First-principles data

CsWN2F (space group P4/mmm)
functional: DFT (r2SCAN)
mass density: 8.190 g/cc
mean NN distance: 2.226 angstrom
a: 3.997 angstrom
unit cell dimension c: 4.617 angstrom
Cs-site bond length averaged over the 12 nearest neighbours: 2.978 angstrom